crystal; symmetry; case; method; result; experiment
Ga5 Ge2; C2; -; DFT-r2SCAN; "density 5.11 g/cm³; energy above competing phases 16 meV/atom; cohesive energy 3.12 eV/atom"; -
TiCO3; P-1; -; r2SCAN+U+rVV10; "density 3.19 g/cm³; energy above competing phases 54 meV/atom; states at Fermi level 0.00 per eV per atom"; -
Al6 Ge1; Cmcm; -; DFT-r2SCAN; "density 3.16 g/cm³; energy above competing phases 38 meV/atom; cohesive energy 3.60 eV/atom; states at Fermi level 0.32 per eV per atom"; -
Mn1 Ni2 V5; P-4m2; -; DFT-r2SCAN; "density 7.14 g/cm³; energy above competing phases 22 meV/atom; cohesive energy 4.66 eV/atom; states at Fermi level 0.96 per eV per atom"; -
In1 Nb2 Sn1; Pm; -; DFT-r2SCAN; "density 8.30 g/cm³; energy above competing phases 169 meV/atom; cohesive energy 4.64 eV/atom; states at Fermi level 0.45 per eV per atom"; -
Br6 Ga1 Ho1; P2/c; no spin; r2SCAN+rVV10; density 4.56 g/cm³; -
I3 V1; P6_3/mcm; -; r2SCAN+U+rVV10; "density 5.00 g/cm³; energy above competing phases 31 meV/atom"; I3 V1 (R-3): density = 5.2 g/cm³ (X-ray density)
Al2 Ge1 Mn2 Ru1; P4/mmm; -; DFT-r2SCAN; "density 6.79 g/cm³; energy above competing phases 100 meV/atom; cohesive energy 4.35 eV/atom; states at Fermi level 0.34 per eV per atom"; -
Mg1 Ru1; C2; -; DFT-r2SCAN; "density 6.50 g/cm³; energy above competing phases 60 meV/atom; cohesive energy 4.06 eV/atom; states at Fermi level 0.50 per eV per atom"; -
BaC; C2/m; no spin; DFT-r2SCAN; "density 3.57 g/cm³; cohesive energy 4.91 eV/atom; states at Fermi level 0.655 per eV per atom"; -
O6 Sn1 Ti2; Pbcn; -; r2SCAN+rVV10; "density 5.36 g/cm³; energy above competing phases 18 meV/atom; cohesive energy 6.26 eV/atom"; -
La4 P1 Zn5; P-3m1; -; DFT-r2SCAN; "density 5.93 g/cm³; energy above competing phases 61 meV/atom; cohesive energy 3.26 eV/atom; states at Fermi level 0.75 per eV per atom"; -
BaMg2In2N4; C2/m; -; DFT-r2SCAN; "density 5.63 g/cm³; energy above competing phases 86 meV/atom; cohesive energy 3.79 eV/atom"; -
Ag1 In2 Y2; P2_1/m; -; DFT-r2SCAN; "density 6.70 g/cm³; energy above competing phases 22 meV/atom; cohesive energy 3.72 eV/atom; states at Fermi level 0.57 per eV per atom"; -
Ca1 Ni3 Se4; C2/m; -; DFT-r2SCAN; "density 5.67 g/cm³; energy above competing phases 159 meV/atom; cohesive energy 3.95 eV/atom; states at Fermi level 0.15 per eV per atom"; -
K2CoO3; Cmcm; -; DFT-r2SCAN; "density 2.86 g/cm³; energy above competing phases 31 meV/atom; cohesive energy 3.96 eV/atom"; -
TaFe3; R-3m; -; DFT-r2SCAN; "density 11.09 g/cm³; energy above competing phases 74 meV/atom; cohesive energy 5.48 eV/atom; states at Fermi level 0.64 per eV per atom"; -
Cd1 Ni2 Pb1; Fm-3m; -; r2SCAN+rVV10; "density 11.65 g/cm³; energy above competing phases 185 meV/atom; cohesive energy 3.39 eV/atom; states at Fermi level 0.56 per eV per atom"; -
Cu2TaAl; Cm; -; DFT-r2SCAN; "density 10.19 g/cm³; energy above competing phases 27 meV/atom; states at Fermi level 0.39 per eV per atom"; -
Ag3As; Imm2; -; r2SCAN+rVV10; "density 9.46 g/cm³; cohesive energy 3.03 eV/atom; states at Fermi level 0.218 per eV per atom"; -
Fe1 La1 N3 Si1 Sr1 Ti1; P4/nmm; -; DFT-PBEsol; "density 5.72 g/cm³; energy above competing phases 15 meV/atom; states at Fermi level 0.32 per eV per atom"; -
MgNbO3; R3c; -; DFT-r2SCAN; "density 4.95 g/cm³; energy above competing phases 127 meV/atom; cohesive energy 6.12 eV/atom; states at Fermi level 0.16 per eV per atom"; -
C1 Cr3 Ga1; Pm-3m; -; DFT-r2SCAN; "density 6.40 g/cm³; energy above competing phases 81 meV/atom; cohesive energy 4.19 eV/atom; states at Fermi level 0.41 per eV per atom"; -
ordered Na0.5Li0.5MnAs; P4/nmm; -; DFT-r2SCAN; "density 4.22 g/cm³; energy above competing phases 6 meV/atom; cohesive energy 3.17 eV/atom"; -
La1 Sb1 Te3; R3m; -; r2SCAN+rVV10; "density 5.97 g/cm³; energy above competing phases 130 meV/atom; cohesive energy 3.81 eV/atom"; -
S1 Te2 Y2; C2/c; -; r2SCAN+rVV10; "density 4.90 g/cm³; energy above competing phases 14 meV/atom; cohesive energy 5.27 eV/atom"; -
NaCaSb; F-43m; -; DFT-r2SCAN; "density 3.08 g/cm³; energy above competing phases 6 meV/atom; cohesive energy 2.86 eV/atom"; -
Mo1 N14 Nb1 Ti10 W2; P1; -; DFT-r2SCAN; "density 7.50 g/cm³; energy above competing phases 94 meV/atom; cohesive energy 6.56 eV/atom; states at Fermi level 0.37 per eV per atom"; -
Cu4AlP2; Amm2; -; r2SCAN+rVV10; "density 5.54 g/cm³; energy above competing phases 171 meV/atom; cohesive energy 4.00 eV/atom; states at Fermi level 0.44 per eV per atom"; -
C3 Cr6 Ga1 Li1 Mg1; P3m1; -; DFT-r2SCAN; "density 4.95 g/cm³; energy above competing phases 111 meV/atom; cohesive energy 4.12 eV/atom; states at Fermi level 0.43 per eV per atom"; -
Mg5O3Se2; P-42m; -; r2SCAN+rVV10; "density 3.28 g/cm³; cohesive energy 4.56 eV/atom"; -
Ge3MoO6; P312; -; r2SCAN+U; "density 4.95 g/cm³; energy above competing phases 172 meV/atom"; -